First-principles data

r²SCAN gives La2SnSi2 (space group Cmmm) an imaginary part of the interband dielectric function at 3 eV of 14 and an imaginary part of the interband dielectric function at 5 eV of 8.1. r²SCAN predicts that Sr3ZnIn2 (space group Cmmm) has an imaginary part of the interband dielectric function at 0.5 eV of 53, an imaginary part of the interband dielectric function at 0.75 eV of 21, an imaginary part of the interband dielectric function at 1 eV of 15, an imaginary part of the interband dielectric function at 1.25 eV of 17, an imaginary part of the interband dielectric function at 1.5 eV of 15 and an imaginary part of the interband dielectric function at 2 eV of 11.